First-principles data

Calculations on CoPd (P-6m2) (+1.5% uniaxial strain along [0001]) with MACE-MPA-0 (machine-learned potential) yield a lowest zone-centre optic mode frequency (negative when imaginary) of 118.3 cm⁻¹. With SevenNet-0 (machine-learned potential), we obtain for CrHf2N5Nb2 (R3m) a lowest zone-centre optic mode frequency (negative when imaginary) of 55.56 cm⁻¹. With MACE-MPA-0 (machine-learned potential), we obtain for O6RuSr2Zr (P4/mmm) (remark: not the ground state) a lowest zone-centre optic mode frequency (negative when imaginary) of -79.10 cm⁻¹. Calculations on B1 lanthanum arsenide (+1% uniaxial strain along [110]) with optB88-vdW yield a lowest zone-centre optic mode frequency (negative when imaginary) of 125.3 cm⁻¹. With MACE-MPA-0 (machine-learned potential), we obtain for Pb2SeTe (P4mm) (+0.5% uniaxial strain along [001]) a lowest zone-centre optic mode frequency (negative when imaginary) of -39.98 cm⁻¹. Calculations on ordered PbS0.5Se0.5 (C2/m) with MACE-MPA-0 (machine-learned potential) yield a lowest zone-centre optic mode frequency (negative when imaginary) of 16.58 cm⁻¹. Calculations on InAlSb2 (R3m) (at 8 GPa) with PBEsol yield a lowest zone-centre optic mode frequency (negative when imaginary) of 14.45 cm⁻¹. With SevenNet-0+D3(BJ) (machine-learned potential), we obtain for O2SnZn (P4mm) (remark: doubtful: it relaxed to a cell whose proportions differ from the given one's by over 8%) a lowest zone-centre optic mode frequency (negative when imaginary) of 128.8 cm⁻¹. With rev-vdW-DF2, we obtain for alpha-lead(II) oxide (P4/nmm) a lowest zone-centre optic mode frequency (negative when imaginary) of 81.74 cm⁻¹. Calculations on wurtzite boron phosphide (P63mc) (+1% biaxial strain in the (0001) plane, other dimensions held) with PBE yield a lowest zone-centre optic mode frequency (negative when imaginary) of 214.5 cm⁻¹. With LDA, we obtain for SnCdO2 (P4mm) a lowest zone-centre optic mode frequency (negative when imaginary) of 115.1 cm⁻¹. With SevenNet-l3i5 (machine-learned potential), we obtain for ZnSc2Se2Te2 (C2) a lowest zone-centre optic mode frequency (negative when imaginary) of 48.10 cm⁻¹.